Compound & Symmetry & System & Method & Remark & Result \\
\hline
ZnPt₂O₅ & Pmn2₁, No. 31 & - & DFT (PBEsol) & - & magnetization M 0.00 μB/atom \\
Mo2Tc & P-3m1 & - & r²SCAN+rVV10 & - & modulus of rigidity (G) 126 GPa; Young's modulus E 329 GPa \\
Sm₂V₂O₇ & Fd-3m, No. 227 & - & r²SCAN+U & 4f moments left out & largest atom-resolved magnetic moment 0.86 μ_B; μ_0M_s 0.18 T; energy of the lowest non-ferromagnetic order relative to the ferromagnetic state 6 meV per magnetic atom \\
Cs2RbHf3Ge3SbO16 & Cmc21 & - & r²SCANh & without LO-TO splitting & highest phonon wavenumber at q = 0 (without LO–TO splitting) 884 cm^-1 \\
Ba₄Sr₄PbFe₄Hf₂O₁₆Br₆ & Pmna, No. 53 & - & r²SCAN+U & - & largest atom-resolved magnetic moment 3.82 μ_B; μ_0M_s 0.00 T; energy of the lowest non-ferromagnetic order relative to the ferromagnetic state -167 meV per magnetic atom \\
ZnMnS₂ & Pna2₁, No. 33 & - & Boltzmann equation in the hybrid HSE06 & - & relative coherence contribution to the lattice thermal conductivity at 300 K (BTE, HSE06) 1.06 %; avg. phonon linewidth/frequency (300 K, BTE, HSE06) 1.81 % \\
MgTi2Ta2N6 & C2/m & - & r2SCAN meta-GGA & - & ρ_calc 8.08 g/cm^3; cohesion energy 6.53 eV/atom; density of states at the Fermi energy 0.234 per eV per atom \\
(0001)-oriented YIn₇N₈ surface & P3m1, No. 156 & - & r²SCAN+rVV10 & may be polar & surface energy γ 2.21 J/m^2 \\
TlIn₅P₆ & P31m, No. 157 & - & HSE06 hybrid DFT & - & computed smallest direct gap 1.13 eV \\
BaPdO₃ & P6₃cm, No. 185 & - & HSE06 hybrid DFT & - & magnetization M 0.00 μB/atom \\
CuSi₂P₃ & Cc, No. 9 & - & r2SCAN meta-GGA & - & ΔE_f -0.28 eV/atom \\
GaSi₂AsTe₆ & R3, No. 146 & - & r²SCAN+rVV10 & - & magnetization M 0.00 μB/atom \\
RhSnSbO6 & Pc & (11-2) surface & r2SCAN meta-GGA & - & surface energy γ 1.43 J/m^2 \\
(121)-oriented perovskite praseodymium scandium oxide surface & - & - & r2SCAN meta-GGA & 4f levels left out & ionization potential (IP) 6.14 eV \\
Ti₆GaAsH₂ & P4/mmm, No. 123 & - & a learned potential, on a structure that the potential relaxed and DFT didn't & - & equilibrium volume V_0 from ML force field relaxation only (no DFT relaxation) 12.96 Å³/atom; MLIP formation energy (MLIP-relaxed structure, no DFT relaxation) -0.463 eV/atom; MLP-predicted formation energy with respect to competing phases for a structure relaxed by the MLP only, without DFT 93 meV/atom \\
(201)-oriented CaZnAlSbO₆ surface & P4₂/n, No. 86 & - & r2SCAN meta-GGA & may be polar & surface energy γ 1.70 J/m^2 \\
PaMnGe & C2/m, No. 12 & - & r2SCAN meta-GGA & - & V/N 18.0 Å³/atom \\
Na₅Ca₃SbN & P4mm, No. 99 & - & r2SCAN meta-GGA & - & V/N 29.1 Å³/atom \\
(121)-oriented Ca₂NbO₄ surface & Pbam, No. 55 & - & r2SCAN meta-GGA & may be polar & surface energy γ 1.02 J/m^2 \\
Na3MgP & P4/nmm & - & r2SCAN meta-GGA & - & ρ_calc 1.48 g/cm^3; energy above the convex hull of competing phases 47 meV/atom; cohesion energy 2.08 eV/atom; density of states at the Fermi energy 0.24 per eV per atom \\
AgMg2GaSe4 & I-42m & - & a fit to the RPA's screening (on r²SCAN's bands) & - & inverse screening length 1.17 Å⁻¹ \\
Magnéli phase Ti6O11 & P-1 & - & r²SCAN+U & - & magnetization M 0.00 μB/atom \\
Co₁₃Al₁₁ & P4/mmm, No. 123 & - & r2SCAN meta-GGA & - & largest atom-resolved magnetic moment 2.24 μ_B; μ_0M_s 0.24 T; absolute DOS spin polarization at E_F 4 %; energy of the lowest non-ferromagnetic order relative to the ferromagnetic state 8 meV per magnetic atom \\
CaBi₂O₆ & P4₂/mnm, No. 136 & - & HSE06 hybrid DFT & - & computed smallest direct gap 0.94 eV; computed band gap with SOC 0.99 eV \\